Relaxed structures from a DFT study of these cases:
- a Si dangling bond (backed by three C) with N in place of the Si near the interface of SiO2 on 4H-SiC(11-20)
- a Si dangling bond (backed by three C) near the interface of SiO2 on 4H-SiC(11-20)

They can include metastable forms and reference structures, such as a clean host or a free molecule. Learned potentials proposed many of the starting structures, and made any amorphous part.

A periodic cell (C80H3NO57Si105, charge -2), relaxed in r2SCAN:
246
Lattice="10.6618 0 0 0 10.0772 0 0.455 0.5969 26.1351" pbc="T T T"
C 8.348 2.008 0.493
Si 2.792 0.176 0.618
C 2.828 2.088 0.59
C 6.425 9.493 0.589
Si 8.14 0.235 0.69
C 4.516 7.089 0.671
C 10.04 7.184 0.743
Si 6.316 7.587 0.657
Si 1.029 2.613 0.789
C 0.911 4.515 0.788
Si 4.526 5.181 0.755
Si 9.883 5.312 0.795
C 1.071 9.507 0.757
N 5.562 3.04 0.93
C 6.202 4.428 0.926
Si 1.156 7.665 0.887
Si 5.489 0.228 2.076
Si 9.003 2.678 2.068
Si 3.804 2.751 2.078
Si 0.109 0.172 2.22
C 5.537 2.152 2.18
C 7.251 7.068 2.213
Si 3.711 7.742 2.246
Si 9.028 7.751 2.224
C 9.008 9.627 2.231
C 3.691 9.651 2.183
C 0.135 2.047 2.289
C 3.636 4.602 2.282
C 9.008 4.589 2.285
Si 1.884 5.172 2.3
Si 7.214 5.165 2.314
C 1.968 7.048 2.375
Si 2.809 0.204 3.722
Si 8.125 0.2 3.735
C 2.811 2.082 3.725
C 8.155 2.084 3.73
Si 6.377 2.692 3.743
Si 6.37 7.741 3.737
C 6.35 9.634 3.697
Si 1.037 2.675 3.787
C 1 4.563 3.833
C 6.338 4.575 3.848
Si 4.564 5.21 3.78
Si 9.894 5.195 3.799
C 4.604 7.113 3.778
C 9.906 7.102 3.786
Si 1.024 7.727 3.815
C 1.032 9.612 3.765
Si 0.137 0.173 5.294
Si 5.467 0.173 5.252
C 0.135 2.061 5.336
C 5.473 2.059 5.296
Si 3.69 2.684 5.255
Si 9.024 2.689 5.276
C 3.685 4.578 5.329
C 9.012 4.579 5.345
Si 1.911 5.204 5.33
Si 7.241 5.213 5.334
C 1.92 7.102 5.35
C 7.248 7.112 5.307
Si 3.696 7.735 5.296
Si 9.021 7.736 5.302
C 3.69 9.62 5.286
C 9.016 9.625 5.299
Si 2.803 0.173 6.818
Si 8.131 0.174 6.824
C 2.804 2.066 6.833
C 8.13 2.066 6.842
Si 6.352 2.684 6.83
Si 4.578 5.206 6.846
C 4.584 7.104 6.844
Si 6.358 7.732 6.828
C 6.353 9.619 6.825
Si 1.025 2.686 6.852
C 1.023 4.576 6.879
C 6.352 4.577 6.876
Si 9.91 5.208 6.853
C 9.914 7.106 6.856
Si 1.029 7.729 6.858
C 1.024 9.617 6.852
C 5.462 2.064 8.391
C 10.792 2.065 8.411
Si 3.684 2.685 8.362
Si 9.015 2.688 8.374
C 3.691 4.575 8.398
C 9.022 4.578 8.399
Si 1.916 5.206 8.398
Si 7.246 5.207 8.39
C 1.921 7.103 8.404
C 7.251 7.104 8.381
Si 3.697 7.726 8.367
Si 9.026 7.73 8.377
C 3.687 9.614 8.377
C 9.016 9.618 8.382
Si 5.464 10.246 8.36
Si 10.794 10.249 8.38
C 2.791 2.057 9.907
C 8.122 2.064 9.929
Si 1.016 2.688 9.944
Si 6.346 2.685 9.927
C 6.361 4.574 9.941
Si 4.585 5.202 9.922
Si 9.917 5.207 9.918
C 4.593 7.097 9.904
C 9.924 7.103 9.925
Si 1.034 7.729 9.926
Si 6.368 7.727 9.906
C 1.015 9.62 9.935
C 6.348 9.617 9.918
Si 2.795 10.241 9.908
Si 8.126 10.246 9.91
C 1.031 4.576 9.95
Si 3.67 2.677 11.431
C 7.281 7.102 11.446
Si 3.707 7.71 11.426
Si 5.446 10.248 11.449
C 5.447 2.064 11.484
C 10.775 2.078 11.517
Si 9.004 2.688 11.459
C 3.698 4.56 11.469
C 9.036 4.577 11.462
Si 1.931 5.207 11.477
Si 7.258 5.205 11.462
C 1.931 7.102 11.466
Si 9.052 7.733 11.456
C 3.68 9.601 11.458
C 9.009 9.62 11.458
Si 10.785 10.255 11.47
C 2.738 2.032 12.92
C 4.651 7.033 12.906
C 8.085 2.044 12.999
Si 6.331 2.684 13.036
C 6.38 4.567 13.026
Si 4.598 5.155 13.006
Si 9.95 5.228 12.972
C 9.955 7.111 13.009
Si 1.076 7.74 13.012
Si 6.386 7.735 12.953
C 1.001 9.616 13.015
C 6.307 9.626 12.991
Si 2.768 10.229 12.988
Si 8.087 10.223 12.986
Si 1.019 2.721 13.062
C 1.083 4.619 13.057
Si 3.568 2.59 14.441
Si 8.974 2.727 14.443
Si 3.859 7.676 14.403
C 9.037 4.607 14.485
Si 7.285 5.296 14.501
C 2.076 7.203 14.541
C 7.262 7.156 14.506
Si 9.022 7.697 14.531
C 3.723 9.518 14.483
C 8.989 9.554 14.472
Si 10.7 10.212 14.513
C 5.357 2.034 14.568
C 10.719 2.032 14.589
C 3.726 4.494 14.598
Si 1.992 5.322 14.604
Si 5.452 10.215 14.58
H 8.498 9.932 15.377
H 2.875 2.078 15.639
O 4.759 7.26 15.743
O 0.961 5.052 15.836
O 3.061 9.477 15.812
O 6.2 9.461 15.841
O 5.474 2.686 15.885
O 6.434 5.001 15.868
Si 10.014 5.306 15.921
O 9.7 6.918 15.861
O 0.562 9.463 15.87
O 8.448 2.334 15.966
O 0.336 2.425 16
Si 4.987 4.277 16
Si 6.298 7.812 15.981
Si 1.787 8.404 15.969
Si 9.68 2.793 16.949
O 9.6 4.415 17.225
O 4.352 4.6 17.435
O 6.946 7.47 17.431
O 1.664 7.608 17.358
O 9.675 2.039 18.339
Si 7.168 8.095 18.931
Si 4.549 4.309 19.009
Si 1.731 7.83 18.959
O 8.608 8.85 18.979
O 5.869 9.038 19.14
O 3.29 8.154 19.211
O 6.121 4.293 19.347
O 0.612 8.939 19.337
O 3.912 2.894 19.363
O 3.862 10.515 19.714
O 1.424 6.509 19.847
Si 9.318 2.105 19.918
O 3.79 5.427 19.869
Si 4.441 9.051 19.893
Si 9.824 9.199 20.021
O 7.766 2.442 20.138
O 7.186 7.052 20.151
Si 3.32 1.78 20.349
O 1.714 1.915 20.307
O 9.67 0.653 20.476
O 10.191 3.209 20.694
Si 6.875 3.679 20.652
Si 2.492 5.719 20.793
Si 0.997 2.965 21.318
O 1.793 4.375 21.316
O 7.754 4.847 21.308
O 9.738 8.378 21.391
O 4.625 8.609 21.425
Si 7.183 6.322 21.608
O 5.799 3.247 21.74
O 3.71 1.856 21.907
O 3.026 6.602 22.039
O 5.664 6.327 22.18
Si 4.425 7.346 22.424
Si 5.042 2.238 22.746
O 8.136 6.963 22.724
O 0.993 2.323 22.792
Si 8.997 8.322 22.835
O 5.937 0.934 22.971
O 7.972 9.53 23.101
Si 7.221 0.638 23.936
O 8.141 1.962 23.935
O 4.409 7.898 23.924
O 10.153 8.238 23.96
O 4.663 2.951 24.122
O 10.038 3.742 24.12
Si 0.869 3.145 24.194
O 2.274 4 24.3
O 7.557 4.426 24.494
Si 8.647 3.203 24.89
Si 3.675 3.689 25.165
Si 3.949 8.357 25.404
Si 10.281 8.933 25.419
O 6.462 10.43 25.358
O 4.235 5.18 25.538
O 7.349 7.24 25.522
O 0.923 9.94 25.541
O 3.843 9.999 25.467
O 9.074 9.987 25.516
O 0.878 2.405 25.621
Si 7.676 5.602 25.607
O 9.309 5.603 25.729
O 2.454 7.746 25.697
H 1.895 5.513 26.055

A periodic cell (C80H3NO57Si105, charge +1, net moment 1 μB), relaxed in r2SCAN:
246
Lattice="10.6618 0 0 0 10.0772 0 0.455 0.5969 26.1351" pbc="T T T"
Si 2.81 0.138 0.61
C 2.818 2.062 0.569
C 7.826 2.207 0.609
C 6.394 9.467 0.582
Si 8.045 0.215 0.747
Si 4.571 5.107 0.727
C 4.555 7.01 0.67
C 10.031 7.235 0.722
Si 6.32 7.574 0.668
C 1.085 9.513 0.746
Si 1.011 2.638 0.761
C 0.934 4.536 0.767
Si 9.919 5.358 0.764
C 6.367 4.347 0.868
Si 1.167 7.668 0.874
N 6.5 2.835 1.055
Si 5.49 0.159 2.107
C 5.616 2.145 2.059
Si 3.728 2.685 2.126
Si 0.121 0.171 2.211
C 0.107 2.058 2.249
Si 9.018 2.754 2.188
C 3.682 4.546 2.243
C 7.26 7.081 2.21
Si 3.729 7.704 2.247
Si 9.043 7.769 2.225
C 3.705 9.635 2.178
C 8.997 9.668 2.227
C 9.042 4.629 2.27
Si 1.911 5.171 2.279
Si 7.273 5.202 2.341
C 1.984 7.043 2.361
Si 2.817 0.167 3.735
C 2.844 2.059 3.698
C 8.145 2.094 3.733
C 1.036 9.618 3.747
C 6.361 9.634 3.699
Si 8.137 0.197 3.771
Si 1.033 2.685 3.779
Si 6.387 2.707 3.789
C 1.029 4.566 3.809
C 6.355 4.577 3.82
Si 4.578 5.203 3.788
Si 9.927 5.225 3.814
C 4.613 7.1 3.773
C 9.918 7.125 3.775
Si 1.042 7.728 3.819
Si 6.376 7.735 3.761
Si 0.147 0.172 5.305
Si 5.468 0.165 5.275
C 0.152 2.064 5.311
C 5.469 2.06 5.278
Si 3.693 2.688 5.282
Si 9.04 2.703 5.306
C 3.695 4.576 5.313
C 9.029 4.589 5.328
Si 1.921 5.208 5.34
Si 7.255 5.221 5.349
C 1.925 7.104 5.341
C 7.258 7.116 5.301
Si 3.702 7.727 5.312
Si 9.032 7.741 5.318
C 3.694 9.615 5.281
C 9.024 9.631 5.297
Si 2.807 0.17 6.836
Si 8.137 0.177 6.844
C 2.808 2.065 6.819
C 8.139 2.072 6.832
Si 6.363 2.692 6.847
C 4.59 7.105 6.839
C 9.92 7.112 6.85
Si 6.364 7.734 6.846
C 1.029 9.62 6.843
C 6.358 9.623 6.819
Si 1.031 2.691 6.863
C 1.032 4.579 6.867
C 6.361 4.58 6.862
Si 4.585 5.21 6.859
Si 9.921 5.217 6.869
Si 1.035 7.732 6.872
C 5.469 2.067 8.377
C 10.798 2.07 8.398
Si 3.69 2.689 8.373
Si 9.023 2.695 8.391
C 3.697 4.577 8.388
C 9.029 4.583 8.391
Si 1.923 5.211 8.409
Si 7.253 5.213 8.403
C 1.925 7.107 8.398
C 7.255 7.108 8.376
Si 3.7 7.728 8.381
Si 9.03 7.734 8.392
C 3.692 9.617 8.371
C 9.021 9.623 8.378
Si 5.467 10.249 8.376
Si 10.799 10.253 8.393
C 2.796 2.061 9.898
C 8.128 2.069 9.921
Si 6.352 2.691 9.938
C 1.036 4.58 9.943
C 6.366 4.579 9.934
Si 4.59 5.207 9.933
Si 9.923 5.213 9.93
C 4.596 7.101 9.901
C 9.927 7.108 9.921
Si 1.037 7.733 9.938
Si 6.37 7.731 9.919
C 1.019 9.625 9.93
C 6.352 9.621 9.914
Si 2.798 10.245 9.92
Si 8.129 10.251 9.923
Si 1.022 2.693 9.953
Si 3.675 2.683 11.438
C 7.283 7.108 11.444
Si 3.708 7.716 11.436
C 5.451 2.069 11.477
C 10.78 2.083 11.51
Si 9.01 2.695 11.467
C 3.701 4.565 11.463
C 9.039 4.582 11.458
Si 1.935 5.213 11.486
Si 7.262 5.21 11.472
C 1.933 7.107 11.464
Si 9.054 7.738 11.466
C 3.683 9.606 11.456
C 9.012 9.625 11.456
Si 5.447 10.254 11.46
Si 10.788 10.261 11.48
C 2.742 2.037 12.915
C 4.651 7.039 12.906
C 8.089 2.05 12.994
Si 6.336 2.69 13.043
C 6.382 4.573 13.024
Si 4.601 5.161 13.014
Si 9.954 5.234 12.979
C 9.956 7.117 13.009
Si 1.076 7.746 13.021
Si 6.386 7.741 12.962
C 1.002 9.622 13.014
C 6.309 9.632 12.992
Si 2.769 10.235 12.997
Si 8.088 10.23 12.994
Si 1.024 2.728 13.068
C 1.085 4.624 13.055
Si 3.571 2.594 14.445
Si 8.978 2.733 14.445
Si 3.858 7.681 14.408
C 9.039 4.612 14.485
Si 7.289 5.301 14.507
C 2.075 7.208 14.542
C 7.263 7.161 14.508
Si 9.023 7.704 14.539
C 3.723 9.523 14.489
C 8.991 9.56 14.473
Si 10.7 10.219 14.52
C 5.36 2.04 14.571
C 10.723 2.038 14.589
C 3.727 4.499 14.596
Si 1.994 5.327 14.611
Si 5.452 10.222 14.591
H 8.498 9.939 15.377
H 2.868 2.077 15.634
O 4.758 7.259 15.742
O 0.962 5.054 15.837
O 3.063 9.477 15.817
O 6.202 9.463 15.845
O 5.471 2.693 15.885
O 6.436 5.007 15.87
Si 10.017 5.312 15.928
O 9.703 6.923 15.862
O 0.563 9.469 15.873
O 8.448 2.337 15.963
O 0.338 2.431 15.997
Si 4.988 4.285 15.999
Si 6.294 7.815 15.983
Si 1.784 8.408 15.975
Si 9.68 2.798 16.944
O 9.599 4.418 17.229
O 4.348 4.612 17.434
O 6.933 7.473 17.44
O 1.653 7.611 17.365
O 9.673 2.042 18.338
Si 7.155 8.106 18.927
Si 4.524 4.284 18.997
Si 1.714 7.804 18.965
O 8.595 8.862 18.984
O 3.286 8.067 19.242
O 5.85 9.039 19.163
O 3.954 2.825 19.308
O 6.087 4.321 19.384
O 0.613 8.927 19.369
O 3.754 10.45 19.726
Si 9.291 2.101 19.901
O 3.72 5.334 19.899
O 1.378 6.487 19.861
Si 4.411 9.016 19.89
Si 9.816 9.209 20.011
O 7.736 2.433 20.128
O 7.193 7.066 20.162
Si 3.275 1.764 20.285
O 1.677 1.967 20.267
O 9.659 0.659 20.484
Si 6.865 3.678 20.647
O 10.133 3.208 20.72
Si 2.438 5.697 20.806
Si 0.95 2.972 21.303
O 7.747 4.835 21.333
O 1.716 4.388 21.407
O 9.701 8.403 21.404
O 4.613 8.599 21.439
Si 7.175 6.316 21.592
O 5.827 3.213 21.777
O 3.651 1.879 21.858
O 3.007 6.577 22.052
O 5.656 6.297 22.172
Si 4.414 7.313 22.391
Si 4.983 2.207 22.684
O 0.931 2.29 22.789
O 8.104 6.968 22.751
Si 8.957 8.333 22.822
O 5.823 0.869 22.971
O 7.934 9.533 23.171
Si 7.111 0.624 23.905
O 7.981 1.995 23.933
O 4.432 7.832 23.925
O 10.086 8.308 23.991
O 4.618 2.875 24.109
O 9.951 3.705 24.099
Si 0.793 3.096 24.173
O 2.2 3.945 24.339
O 7.498 4.533 24.42
Si 8.517 3.277 24.736
Si 3.627 3.629 25.11
Si 3.965 8.295 25.379
Si 10.29 9.031 25.407
O 6.434 10.47 25.389
O 4.311 5.055 25.535
Si 7.759 5.686 25.53
O 7.382 7.279 25.519
O 3.88 9.935 25.496
O 0.992 9.954 25.509
O 9.185 10.232 25.553
O 0.695 2.449 25.668
O 9.369 5.609 25.676
O 2.468 7.714 25.704
H 1.917 5.524 26.03

A periodic cell (C80H3NO57Si105, charge +2), relaxed in r2SCAN:
246
Lattice="10.6618 0 0 0 10.0772 0 0.455 0.5969 26.1351" pbc="T T T"
Si 2.812 0.138 0.606
C 2.823 2.062 0.567
C 7.789 2.208 0.598
C 6.393 9.463 0.576
Si 8.046 0.208 0.748
Si 4.564 5.108 0.726
C 4.555 7.008 0.67
C 10.032 7.237 0.721
Si 6.319 7.569 0.665
C 1.086 9.516 0.744
Si 1.014 2.642 0.754
C 0.938 4.538 0.766
Si 9.925 5.362 0.756
C 6.368 4.323 0.861
Si 1.168 7.67 0.871
N 6.509 2.833 1.064
C 5.628 2.148 2.027
Si 5.496 0.151 2.101
Si 3.722 2.692 2.127
Si 0.124 0.17 2.208
C 0.111 2.057 2.247
Si 9.033 2.758 2.211
C 3.681 4.549 2.245
C 7.26 7.079 2.209
Si 3.731 7.704 2.246
Si 9.046 7.769 2.223
C 3.708 9.639 2.177
C 8.997 9.669 2.229
C 9.042 4.628 2.265
Si 1.91 5.176 2.278
Si 7.281 5.206 2.345
C 1.984 7.046 2.361
Si 2.818 0.168 3.734
C 2.846 2.06 3.697
C 8.142 2.092 3.731
C 1.036 9.62 3.746
C 6.362 9.634 3.698
Si 8.138 0.192 3.773
Si 1.035 2.688 3.78
Si 6.394 2.716 3.807
C 1.028 4.567 3.809
C 6.352 4.577 3.813
Si 4.572 5.207 3.789
Si 9.931 5.23 3.817
C 4.612 7.102 3.774
C 9.918 7.125 3.774
Si 1.044 7.73 3.819
Si 6.374 7.734 3.762
Si 0.148 0.172 5.305
Si 5.466 0.163 5.275
C 0.152 2.064 5.309
C 5.466 2.058 5.276
Si 3.689 2.692 5.284
Si 9.043 2.705 5.315
C 3.693 4.578 5.314
C 9.026 4.588 5.325
Si 1.92 5.212 5.342
C 1.924 7.105 5.341
C 7.257 7.117 5.301
Si 3.7 7.728 5.314
Si 9.032 7.742 5.319
C 3.694 9.617 5.281
C 9.025 9.632 5.298
Si 7.256 5.226 5.353
Si 2.805 0.171 6.836
Si 8.136 0.175 6.846
C 2.806 2.066 6.819
C 8.137 2.071 6.832
Si 6.364 2.695 6.85
C 4.589 7.106 6.839
Si 6.361 7.735 6.847
C 1.028 9.621 6.843
C 6.357 9.624 6.819
Si 1.031 2.693 6.865
C 1.03 4.58 6.866
C 6.358 4.581 6.859
Si 4.582 5.214 6.86
Si 9.922 5.22 6.872
C 9.919 7.113 6.85
Si 1.035 7.733 6.872
C 5.466 2.067 8.376
C 10.796 2.07 8.398
Si 3.687 2.692 8.373
Si 9.024 2.697 8.393
C 3.695 4.579 8.388
C 9.026 4.583 8.39
Si 1.921 5.214 8.41
Si 7.253 5.216 8.403
C 1.923 7.109 8.398
C 7.254 7.11 8.376
Si 3.699 7.73 8.383
Si 9.029 7.736 8.394
C 3.69 9.618 8.372
C 9.02 9.624 8.379
Si 5.465 10.248 8.376
Si 10.798 10.253 8.393
C 2.793 2.063 9.897
C 8.125 2.07 9.922
Si 6.352 2.693 9.934
C 1.033 4.582 9.943
C 6.363 4.58 9.933
Si 4.587 5.21 9.932
Si 9.922 5.216 9.931
C 4.594 7.102 9.902
C 9.925 7.109 9.922
Si 1.036 7.735 9.939
Si 6.368 7.732 9.92
C 1.018 9.627 9.93
C 6.351 9.622 9.914
Si 2.796 10.247 9.921
Si 8.128 10.251 9.924
Si 1.019 2.695 9.953
Si 3.671 2.686 11.434
C 7.282 7.108 11.445
Si 3.706 7.717 11.437
C 5.447 2.069 11.475
C 10.778 2.085 11.51
Si 9.007 2.697 11.467
C 3.699 4.567 11.463
C 9.037 4.583 11.459
Si 1.933 5.217 11.486
Si 7.262 5.212 11.471
C 1.932 7.109 11.464
Si 9.054 7.74 11.468
C 3.682 9.607 11.457
C 9.011 9.627 11.456
Si 5.446 10.252 11.46
Si 10.787 10.262 11.481
C 2.741 2.039 12.915
C 4.65 7.042 12.908
C 8.084 2.049 12.999
Si 6.333 2.693 13.029
C 6.378 4.571 13.024
Si 4.599 5.164 13.013
Si 9.953 5.237 12.983
C 9.955 7.119 13.01
Si 1.075 7.749 13.022
Si 6.388 7.739 12.964
C 1.002 9.625 13.014
C 6.309 9.631 12.992
Si 2.768 10.236 12.997
Si 8.089 10.229 12.996
Si 1.02 2.732 13.067
C 1.084 4.627 13.055
Si 3.558 2.603 14.444
Si 8.976 2.736 14.45
Si 3.862 7.679 14.415
C 9.04 4.614 14.487
Si 7.292 5.3 14.509
C 2.077 7.216 14.544
C 7.263 7.159 14.511
Si 9.023 7.704 14.543
C 3.72 9.531 14.498
C 8.99 9.561 14.476
Si 10.701 10.221 14.522
C 5.356 2.035 14.587
C 10.723 2.04 14.589
C 3.726 4.501 14.597
Si 1.992 5.332 14.613
Si 5.465 10.212 14.594
H 8.5 9.942 15.381
H 2.869 2.081 15.639
O 4.76 7.256 15.747
O 0.963 5.059 15.838
O 3.065 9.485 15.814
O 6.206 9.456 15.849
O 5.488 2.692 15.869
O 6.436 4.997 15.869
Si 10.016 5.313 15.934
O 9.704 6.925 15.864
O 0.565 9.475 15.874
O 8.45 2.336 15.965
O 0.339 2.435 15.991
Si 4.983 4.293 16.002
Si 6.299 7.808 15.992
Si 1.783 8.413 15.983
Si 9.683 2.796 16.95
O 9.6 4.416 17.23
O 4.341 4.601 17.434
O 6.938 7.46 17.443
O 1.655 7.613 17.367
O 9.688 2.034 18.337
Si 7.159 8.098 18.932
Si 4.521 4.287 19.003
Si 1.713 7.806 18.971
O 8.597 8.856 18.982
O 3.284 8.074 19.241
O 5.851 9.027 19.158
O 3.945 2.832 19.316
O 6.085 4.324 19.381
O 0.612 8.931 19.367
O 3.773 10.455 19.727
Si 9.293 2.097 19.899
O 3.72 5.347 19.894
O 1.376 6.491 19.866
Si 4.415 9.014 19.89
Si 9.814 9.207 20.011
O 7.738 2.435 20.109
O 7.198 7.06 20.168
Si 3.273 1.761 20.288
O 1.674 1.953 20.267
O 9.651 0.655 20.488
Si 6.866 3.674 20.639
O 10.133 3.204 20.72
Si 2.437 5.697 20.807
Si 0.951 2.966 21.297
O 7.747 4.825 21.337
O 1.723 4.38 21.401
O 9.7 8.398 21.403
O 4.616 8.593 21.438
Si 7.177 6.308 21.596
O 5.831 3.199 21.767
O 3.643 1.878 21.864
O 3.007 6.57 22.057
O 5.658 6.289 22.176
Si 4.416 7.306 22.388
Si 4.982 2.202 22.677
O 0.931 2.287 22.788
O 8.105 6.96 22.758
Si 8.957 8.327 22.818
O 5.817 0.861 22.971
O 7.935 9.526 23.177
Si 7.105 0.615 23.899
O 7.974 1.989 23.939
O 4.437 7.826 23.924
O 10.086 8.306 23.992
O 4.626 2.875 24.106
O 9.95 3.705 24.095
Si 0.794 3.095 24.167
O 2.201 3.945 24.341
O 7.492 4.539 24.411
Si 8.512 3.283 24.712
Si 3.631 3.629 25.1
Si 3.965 8.294 25.372
Si 10.293 9.035 25.4
O 6.432 10.465 25.389
O 4.317 5.053 25.534
Si 7.768 5.686 25.521
O 7.38 7.271 25.522
O 3.882 9.933 25.496
O 0.997 9.955 25.507
O 9.193 10.241 25.556
O 0.694 2.453 25.667
O 9.374 5.604 25.674
O 2.469 7.713 25.705
H 1.92 5.526 26.028

A periodic cell (C80H3NO57Si105, charge +4), relaxed in r2SCAN:
246
Lattice="10.6618 0 0 0 10.0772 0 0.455 0.5969 26.1351" pbc="T T T"
Si 2.814 0.147 0.596
C 2.825 2.07 0.56
C 7.747 2.213 0.567
C 6.391 9.466 0.562
Si 8.044 0.208 0.739
Si 1.015 2.654 0.74
Si 4.556 5.118 0.717
Si 9.931 5.374 0.738
C 4.554 7.015 0.665
C 10.032 7.247 0.713
Si 6.316 7.573 0.653
C 1.087 9.527 0.738
C 6.369 4.316 0.842
C 0.941 4.55 0.759
Si 1.169 7.681 0.861
N 6.523 2.84 1.06
C 5.636 2.157 2.008
Si 5.499 0.153 2.088
Si 3.716 2.706 2.116
Si 0.125 0.177 2.198
C 0.114 2.065 2.24
Si 9.054 2.776 2.238
C 3.68 4.559 2.24
C 7.258 7.085 2.201
Si 3.73 7.714 2.236
Si 9.046 7.777 2.211
C 3.71 9.65 2.171
C 8.996 9.679 2.224
C 9.042 4.636 2.253
Si 1.909 5.188 2.267
Si 7.285 5.217 2.337
C 1.984 7.058 2.356
Si 2.818 0.177 3.725
C 2.847 2.07 3.691
C 8.139 2.1 3.728
C 1.036 9.631 3.741
C 6.362 9.644 3.692
Si 8.138 0.198 3.766
Si 1.038 2.7 3.774
Si 6.396 2.731 3.803
C 1.027 4.577 3.803
C 6.351 4.587 3.803
Si 4.569 5.22 3.779
Si 9.932 5.243 3.809
C 4.611 7.112 3.771
C 9.916 7.136 3.769
Si 1.043 7.74 3.809
Si 6.372 7.742 3.752
Si 0.148 0.181 5.296
Si 5.464 0.171 5.265
C 0.151 2.075 5.305
C 5.465 2.068 5.268
Si 3.687 2.703 5.273
Si 9.044 2.716 5.311
C 3.692 4.588 5.309
C 9.024 4.598 5.319
Si 1.918 5.224 5.331
Si 7.254 5.239 5.341
C 1.922 7.116 5.338
C 7.255 7.128 5.297
Si 3.699 7.739 5.305
Si 9.031 7.752 5.31
C 3.693 9.627 5.278
C 9.024 9.642 5.295
Si 2.805 0.181 6.827
Si 8.136 0.185 6.837
C 2.805 2.076 6.815
C 8.135 2.081 6.83
Si 6.362 2.706 6.836
Si 4.58 5.226 6.849
C 4.588 7.117 6.838
C 9.917 7.123 6.848
Si 6.36 7.747 6.838
C 1.027 9.633 6.841
C 6.357 9.635 6.816
Si 1.03 2.704 6.854
C 1.028 4.591 6.864
C 6.356 4.591 6.855
Si 9.92 5.232 6.861
Si 1.034 7.745 6.864
C 5.462 2.076 8.372
C 10.794 2.081 8.395
Si 3.684 2.703 8.359
Si 9.023 2.708 8.38
C 3.694 4.59 8.386
C 9.024 4.594 8.39
Si 1.919 5.227 8.399
Si 7.252 5.229 8.388
C 1.923 7.12 8.397
C 7.253 7.12 8.375
Si 3.698 7.741 8.375
Si 9.03 7.746 8.386
C 3.691 9.629 8.372
C 9.02 9.634 8.378
Si 5.465 10.257 8.367
Si 10.798 10.264 8.384
C 2.789 2.073 9.893
C 8.122 2.078 9.923
Si 1.014 2.71 9.937
Si 6.354 2.707 9.907
C 1.033 4.593 9.943
C 6.362 4.589 9.932
Si 4.587 5.225 9.918
Si 9.923 5.229 9.92
C 4.596 7.114 9.905
C 9.927 7.12 9.922
Si 1.037 7.747 9.932
Si 6.37 7.741 9.913
C 1.019 9.638 9.93
C 6.353 9.631 9.916
Si 2.796 10.256 9.912
Si 8.13 10.258 9.917
Si 3.663 2.704 11.41
C 7.287 7.114 11.447
Si 3.708 7.728 11.434
C 5.438 2.071 11.47
C 10.774 2.095 11.513
Si 9.005 2.712 11.451
C 3.701 4.58 11.463
C 9.04 4.592 11.463
Si 1.932 5.232 11.475
Si 7.27 5.223 11.451
C 1.936 7.122 11.467
Si 9.062 7.747 11.464
C 3.686 9.618 11.463
C 9.015 9.636 11.456
Si 5.45 10.251 11.453
Si 10.79 10.272 11.475
C 2.741 2.053 12.907
Si 6.35 2.716 12.949
C 4.658 7.059 12.917
C 8.074 2.047 13.019
C 6.377 4.569 13.027
Si 4.603 5.178 13
Si 9.959 5.251 12.983
C 9.963 7.132 13.014
Si 6.406 7.733 12.967
Si 1.081 7.766 13.017
C 1.008 9.64 13.015
C 6.323 9.63 12.992
Si 8.108 10.227 12.997
Si 2.771 10.254 12.985
Si 1.008 2.753 13.056
C 1.092 4.644 13.055
Si 3.52 2.646 14.422
Si 3.895 7.67 14.439
Si 8.98 2.753 14.463
C 9.054 4.625 14.49
Si 7.311 5.295 14.51
C 7.271 7.152 14.522
C 2.1 7.254 14.548
C 3.715 9.578 14.531
C 8.998 9.569 14.484
Si 10.711 10.235 14.524
C 10.73 2.053 14.587
C 3.737 4.513 14.598
Si 1.995 5.353 14.607
Si 9.037 7.708 14.551
Si 5.541 10.174 14.606
C 5.337 2.001 14.685
H 8.52 9.955 15.393
H 2.881 2.095 15.638
O 0.981 5.092 15.838
O 4.777 7.255 15.769
O 3.085 9.524 15.803
O 5.526 2.666 15.852
O 6.447 4.946 15.859
Si 10.029 5.328 15.948
O 9.723 6.939 15.867
O 6.238 9.432 15.872
O 0.587 9.51 15.88
O 8.462 2.346 15.972
O 0.347 2.459 15.973
Si 4.968 4.324 16.017
Si 6.331 7.782 16.027
Si 1.785 8.437 16.008
Si 9.696 2.804 16.967
O 9.617 4.424 17.233
O 4.332 4.575 17.441
O 1.681 7.626 17.37
O 6.967 7.417 17.458
O 9.708 2.028 18.336
Si 4.523 4.271 19.029
Si 1.728 7.805 18.992
Si 7.177 8.079 18.955
O 8.613 8.836 18.974
O 5.862 9.007 19.133
O 3.299 8.072 19.238
O 3.934 2.82 19.305
O 6.093 4.308 19.366
O 0.622 8.926 19.363
O 3.802 10.449 19.725
Si 9.302 2.086 19.905
O 3.731 5.346 19.898
O 1.389 6.48 19.862
Si 4.436 9.005 19.893
Si 9.823 9.193 20.014
O 7.746 2.427 20.093
O 7.205 7.05 20.188
Si 3.275 1.744 20.291
O 1.676 1.932 20.263
O 9.653 0.641 20.483
Si 6.876 3.663 20.633
O 10.142 3.195 20.718
Si 2.444 5.688 20.815
Si 0.96 2.952 21.295
O 7.755 4.812 21.336
O 1.735 4.365 21.395
O 9.703 8.38 21.399
O 4.646 8.575 21.433
Si 7.185 6.291 21.615
O 5.83 3.191 21.752
O 3.642 1.875 21.863
O 3.015 6.567 22.058
O 5.666 6.269 22.192
Si 4.428 7.295 22.39
Si 4.984 2.198 22.67
O 0.936 2.277 22.786
O 8.117 6.946 22.773
Si 8.964 8.318 22.817
O 5.818 0.856 22.96
O 7.94 9.519 23.172
Si 7.105 0.608 23.886
O 7.971 1.988 23.935
O 4.445 7.829 23.922
O 10.094 8.309 23.988
O 4.636 2.876 24.101
O 9.952 3.712 24.072
Si 0.795 3.096 24.156
O 2.202 3.947 24.337
O 7.488 4.554 24.387
Si 8.509 3.298 24.669
Si 3.636 3.633 25.084
Si 3.964 8.302 25.36
Si 10.299 9.048 25.388
O 6.431 10.464 25.38
O 4.321 5.057 25.526
Si 7.777 5.695 25.497
O 7.379 7.273 25.516
O 3.885 9.941 25.492
O 1.002 9.968 25.503
O 9.2 10.256 25.549
O 0.684 2.468 25.663
O 9.38 5.605 25.661
O 2.47 7.72 25.7
H 1.925 5.536 26.02
